Formula; Symmetry; Functional; Remark; Formation energy from the elements [eV atom⁻¹]
In2Pt4YCa; #187; optB88-vdW; -; -0.90
Ni2Zr2Y; #139; optB86b-vdW; doubtful: it includes the strain energy of another functional's geometry; -0.27